DFT results

| Compound | Space group | Method | Result |
|---|---|---|---|
| BiSiSe3 | R-3 | r²SCAN+rVV10 | mean on site force constant (Bi) 90 N/m; mean on site force constant (Si) 248 N/m; mean on site force constant (Se) 106 N/m |
| Zn7P10 | Fdd2 | r²SCAN | mean on site force constant (Zn) 89 N/m; mean on site force constant (P) 195 N/m |
| ErPtSb | F-43m | r²SCAN | mean on site force constant (Er) 158 N/m; mean on site force constant (Pt) 116 N/m; mean on site force constant (Sb) 140 N/m |
| alpha-MoSi2 | I4/mmm | r²SCAN | mean on site force constant (Mo) 335 N/m; mean on site force constant (Si) 180 N/m |
| NiAlCr4S8 | F-43m | r²SCAN | mean on site force constant (Ni) 114 N/m; mean on site force constant (Al) 181 N/m; mean on site force constant (Cr) 190 N/m; mean on site force constant (S) 165 N/m |
| YMn8Fe4 | Cm | r²SCAN | mean on site force constant (Y) 107 N/m; mean on site force constant (Mn) 116 N/m; mean on site force constant (Fe) 149 N/m |
| BaNiNpS3 | Cmcm | r²SCAN | mean on site force constant (Ba) 67 N/m; mean on site force constant (Ni) 78 N/m; mean on site force constant (Np) 188 N/m; mean on site force constant (S) 111 N/m |
| Mg2GeO4 | Imma | r²SCAN | mean on site force constant (Mg) 210 N/m; mean on site force constant (Ge) 422 N/m; mean on site force constant (O) 245 N/m |
| In(SeO3)Cl | Pbca | r²SCAN+rVV10 | mean on site force constant (In) 228 N/m; mean on site force constant (Se) 531 N/m; mean on site force constant (Cl) 80 N/m; mean on site force constant (O) 231 N/m |
| Ca2NiTe4O10Cl2 | P-1 | r²SCAN+U | mean on site force constant (Ca) 115 N/m; mean on site force constant (Ni) 188 N/m; mean on site force constant (Te) 451 N/m; mean on site force constant (Cl) 43 N/m; mean on site force constant (O) 217 N/m |
| MgSi2B12 | Pnma | r²SCAN | mean on site force constant (Mg) 121 N/m; mean on site force constant (Si) 322 N/m; mean on site force constant (B) 330 N/m |
| Li2UO4 | Pnma | r²SCAN | mean on site force constant (Li) 61 N/m; mean on site force constant (U) 658 N/m; mean on site force constant (O) 171 N/m |